Calculated properties

formula & space group & case & method & remark & highest Γ-point phonon frequency [1/cm] \\
\hline
C$_{14}$H$_{12}$N$_2$O$_4$ & P-1 & pressure: 3 GPa & r²SCAN+D3(BJ) & without LO-TO splitting & 3264 \\
Ba$_3$SiAlSn$_2$ & Imm2 & - & PBEsol & without LO-TO splitting & 381 \\
Cs2IrBr5 & P4/mmm & - & MACE-MPA-0 (machine-learned potential) & without LO-TO splitting & 179 \\
Ni$_2$PdAuSn$_2$ & P4/nmm & - & PBEsol & without LO-TO splitting & 227 \\
H$_8$TiP$_2$F$_6$ & P-3m1 & - & SevenNet-l3i5+D3(BJ) (machine-learned potential) & without LO-TO splitting & 2651 \\
Ag$_2$CdGeSe$_2$Te$_2$ & P1 & - & PET-MAD-S 1.6 (machine-learned potential) & without LO-TO splitting & 244 \\
Ac$_2$S$_2$Te & P-3m1 & - & r2SCAN & without LO-TO splitting & 241 \\
Si6H22N2O6P2 & P21/c & - & rVV10 & without LO-TO splitting & 3592 \\
Hf$_3$Zr$_2$TaN$_6$ & P3m1 & - & PET-OMAD-S (machine-learned potential) & without LO-TO splitting & 645 \\
Co$_7$Cu & Fm-3m & - & MACE-MPA-0 (machine-learned potential) & without LO-TO splitting & 263 \\
SnV$_2$O$_6$ & C2/c & - & PET-OMat-S (machine-learned potential) & without LO-TO splitting & 829 \\
Ti$_3$WN$_6$ & Cmc2$_1$ & - & PET-OMAD-S (machine-learned potential) & without LO-TO splitting & 934 \\
FeIrPdGa & F-43m & - & SevenNet-0 (machine-learned potential) & without LO-TO splitting & 191 \\
Lu$_3$NbO$_7$ & Pnma & keeping the La$_3$NbO$_7$ lattice & PBEsol & without LO-TO splitting & 843 \\
AgAuPbO$_2$ & C2/c & - & LDA & doubtful: it relaxed to a cell whose proportions differ from the given one's by over 8%; without LO-TO splitting & 539 \\
ordered Zr$_{0.375}$Hf$_{0.625}$Si & Pm & - & PET-MAD-S 1.6 (machine-learned potential) & without LO-TO splitting & 413 \\
C2H6Br5SeTa & Cmc21 & at 4 GPa & PET-OMat-S+D3(BJ) (machine-learned potential) & without LO-TO splitting & 3133 \\
WAg & Pm-3m & pressure: 3 GPa & r2SCAN & without LO-TO splitting & 164 \\
PbZnTe$_2$ & R3m & biaxial ε$_∥$ = +1%, (0001) plane & rVV10 & without LO-TO splitting & 185 \\
PtNiGeSi & P4mm & - & PBEsol & without LO-TO splitting & 393 \\
CsIF$_6$ & R-3m & - & PBEsol & without LO-TO splitting & 560 \\
HfMnRhCo & F-43m & - & PBEsol & without LO-TO splitting & 212 \\
CrFeIr$_2$ & Pmmm & - & MACE-MPA-0 (machine-learned potential) & without LO-TO splitting & 229 \\
C$_{10}$H$_{10}$I$_4$N$_2$Pt & C2/m & - & PET-MAD-S 1.6+D3(BJ) (machine-learned potential) & without LO-TO splitting & 3236 \\